{"compound": "amorphous Al2O3 on amorphous InGaZnO4", "system": "added Cl atom (bonded to 1 Zn at 2.36 Å and 1 Al at 2.49 Å with an angle of 141°; 0.5 Å into the amorphous InGaZnO4 from the interface) at an O vacancy with added 2 Cl (charge +2; 1.2 Å into the amorphous InGaZnO4 from the interface) in a stack", "method": "hybrid DFT (HSE06)", "remark": "one small model of the interface; includes a wider rearrangement of the stack", "ground-state intrinsic atomic orbital (IAO) charge on the chlorine atom [e]": -0.35}